compound & space group & case & theory & remark & result \\
\hline
monoclinic As4MoNb & P2/m & shear strain of +2.25% between the [010] and [001] directions & HSE & - & density of states N(E) averaged over approximately EF ± 0.4 eV 0.236 states/eV per atom; ΔE vs. the undeformed cell 3.311 meV/atom; σ_shear 2.772 GPa \\
trigonal HfNbS4 & P-3m1 & in the HfNbSe4 lattice & r²SCAN & - & density of states N(E) averaged over approximately EF ± 0.4 eV 0.384 states/eV per atom \\
monoclinic FeRu5Sn6 & C2/m & - & GGA-PBEsol & - & density of states N(E) averaged over approximately EF ± 0.4 eV 0.876 states/eV per atom; spin polarization P close to the Fermi level -18.80 %; Hill shear modulus 62.60 GPa; polycrystalline Young's modulus (Hill) 164.9 GPa; largest atomic spin magnetic moment 2.596 Bohr magnetons; Poisson's ratio from the Hill-averaged bulk and shear moduli 0.317 \\
HfZr3Mo2Si4 & Amm2 & - & GGA-PBEsol & - & density of states N(E) averaged over approximately EF ± 0.4 eV 0.398 states/eV per atom \\
orthorhombic BiGeSe2Y4 & Imma & Imma ordering, 46% unlike pairs & GAM & - & density of states N(E) averaged over approximately EF ± 0.4 eV 0.305 states/eV per atom \\
tetragonal NiPd9Sb2 & P4/mmm & - & r²SCAN & - & density of states N(E) averaged over approximately EF ± 0.4 eV 0.813 states/eV per atom; spin polarization P close to the Fermi level -33.18 %; largest atomic spin magnetic moment 1.058 Bohr magnetons \\
orthorhombic Co3Cu6TiZr2 & Fmmm & - & HSE & - & density of states N(E) averaged over approximately EF ± 0.4 eV 0.273 states/eV per atom \\
hexagonal InMo3O9 & P6mm & - & r²SCAN & - & density of states N(E) averaged over approximately EF ± 0.4 eV 0.203 states/eV per atom; spin polarization P close to the Fermi level 67.69 %; largest atomic spin magnetic moment 0.326 Bohr magnetons \\
trigonal InSb4Se7 & P-3m1 & in the InSb4Te7 lattice & rev-vdW-DF2 & - & density of states N(E) averaged over approximately EF ± 0.4 eV 0.283 states/eV per atom \\
Li7Mg5Ni4Ag2 & Cm & +0.5% biaxial strain in the (001) plane & GGA-PBEsol & - & density of states N(E) averaged over approximately EF ± 0.4 eV 0.417 states/eV per atom; ΔE vs. the undeformed cell 0.247 meV/atom; mean biaxial stress (tension positive) 0.537 GPa \\
hexagonal Sb4Zr5 & P63/mcm & (11-20) plane strained biaxially by -1% & GGA-PBEsol & - & density of states N(E) averaged over approximately EF ± 0.4 eV 0.585 states/eV per atom; ΔE vs. the undeformed cell 2.822 meV/atom; mean biaxial stress (tension positive) -2.132 GPa \\
hexagonal BaSi4Sr & P6/mmm & - & r²SCAN & - & density of states N(E) averaged over approximately EF ± 0.4 eV 0.486 states/eV per atom \\
monoclinic HfMo2Si8Ti & P2 & - & rSCAN & - & density of states N(E) averaged over approximately EF ± 0.4 eV 0.323 states/eV per atom \\
orthorhombic PdPtV & Pmmn & - & GGA-PBEsol & - & density of states N(E) averaged over approximately EF ± 0.4 eV 0.764 states/eV per atom; energy difference ΔE with respect to the Pmmm ordered configuration 1.147 meV/atom \\
orthorhombic In5Ru6Sn & Cmmm & - & SG4 & - & density of states N(E) averaged over approximately EF ± 0.4 eV 0.976 states/eV per atom \\
triclinic AgAu5Sb4Sn4 & P-1 & external pressure of 2 GPa & GGA-PBEsol & - & density of states N(E) averaged over approximately EF ± 0.4 eV 0.390 states/eV per atom \\
orthorhombic InIr2O7Y & Imma & - & DFT-LDA & - & density of states N(E) averaged over approximately EF ± 0.4 eV 0.470 states/eV per atom \\
monoclinic Cu5S7Sn2 & C2 & - & DFT-LDA & - & density of states N(E) averaged over approximately EF ± 0.4 eV 0.367 states/eV per atom \\
monoclinic STeTi6 & Pm & - & r²SCAN & - & density of states N(E) averaged over approximately EF ± 0.4 eV 0.806 states/eV per atom; energy difference ΔE with respect to the Amm2 arrangement having 0% dissimilar-atom pairs 0.343 meV/atom \\
trigonal NbSe7TeW3 & P3m1 & - & r²SCAN+D3(BJ) & - & density of states N(E) averaged over approximately EF ± 0.4 eV 0.254 states/eV per atom \\
cubic Au2O4Zn & Fd-3m & - & v2-sregTM & doubtful: a missing or small moment may come from starting with too little spin, or none & density of states N(E) averaged over approximately EF ± 0.4 eV 1.056 states/eV per atom \\
orthorhombic Be8HfTa3 & Fmmm & - & GGA-PBEsol & - & density of states N(E) averaged over approximately EF ± 0.4 eV 0.355 states/eV per atom \\
PtSbS & P213 & - & GGA-PBEsol & - & density of states N(E) averaged over approximately EF ± 0.4 eV 0.424 states/eV per atom \\
orthorhombic Al6NiPt5 & Cmmm & - & r²SCAN & - & density of states N(E) averaged over approximately EF ± 0.4 eV 0.339 states/eV per atom \\